C₂₄H₁₅F₆O₈SbS₈ (#2) by rVV10 -> volume 11.6 Å³/atom